PBEsol on rescaled r²SCAN geometries predicts that a free-standing 1.48 nm thick (110) film of cubic IrAl (space group Pm-3m) (d = 7 ML, current parallel to [1-10], T = 300 K) (remark: not checked against measurements) has a ballistic conductance per width G/W at -0.2 eV relative to the Fermi level of 6.98 G₀/nm, a ballistic conductance per width G/W at -0.1 eV relative to the Fermi level of 6.96 G₀/nm, a ballistic conductance per width G/W at +0.1 eV relative to the Fermi level of 6.76 G₀/nm and a ballistic conductance per width G/W at +0.2 eV relative to the Fermi level of 6.60 G₀/nm.